According to rSCAN, a 2D form of TaS2 (2L, θ = 180°, S-over-hollow registry) has a density of electronic states g(E) within roughly 0.2 eV on either side of the Fermi level of 0.723 states/eV per atom.
According to optB88-vdW, a 2D form of Pt3Se4Te2 (remark: doubtful) has a density of electronic states g(E) within roughly 0.2 eV on either side of the Fermi level of 0.242 states/eV per atom.
At the LDA level, a 2D form of VTe2 (bilayer, parallel stacking, Te above a hollow site) (remark: doubtful) shows a density of electronic states g(E) within roughly 0.2 eV on either side of the Fermi level of 0.582 states/eV per atom and a spin polarization around the Fermi energy of -11.93 %.
According to r²SCAN, a 2D form of HfSeTe has a density of electronic states g(E) within roughly 0.2 eV on either side of the Fermi level of 0.131 states/eV per atom.
At the LDA level, a 2D form of NbOS (bilayer, 180° twist, O on top of S) shows a density of electronic states g(E) within roughly 0.2 eV on either side of the Fermi level of 1.185 states/eV per atom.
At the GGA-PBEsol level, a 2D form of IrO2 (2L, θ = 180°, O atop O) shows a density of electronic states g(E) within roughly 0.2 eV on either side of the Fermi level of 0.823 states/eV per atom.
At the LDA level, a 2D form of In2Te3 shows a density of electronic states g(E) within roughly 0.2 eV on either side of the Fermi level of 0.410 states/eV per atom.
According to r2SCAN+D3(BJ), a 2D form of Al2GeI2 (2L, θ = 180°, I atop I) has a density of electronic states g(E) within roughly 0.2 eV on either side of the Fermi level of 0.186 states/eV per atom.
At the PBE+D3(BJ) level, a 2D form of HfSTe (bilayer, 180° twist, S on top of Hf) shows a density of electronic states g(E) within roughly 0.2 eV on either side of the Fermi level of 0.302 states/eV per atom and an interlayer binding energy of the bilayer of 0.407 J/m2.
At the PW91 level, a 2D form of TaSTe (2L, parallel orientation, S eclipsing S) shows a density of electronic states g(E) within roughly 0.2 eV on either side of the Fermi level of 0.709 states/eV per atom.
According to r2SCAN+rVV10, a 2D form of NbS2 (2L, θ = 180°, S-over-hollow registry) has a density of electronic states g(E) within roughly 0.2 eV on either side of the Fermi level of 0.890 states/eV per atom and an interlayer binding energy of the bilayer of 0.368 J/m2.
According to PBE+D3(BJ), a 2D form of ZrCl (2L, θ = 180°, Cl atop Cl) (remark: doubtful) has a density of electronic states g(E) within roughly 0.2 eV on either side of the Fermi level of 0.244 states/eV per atom.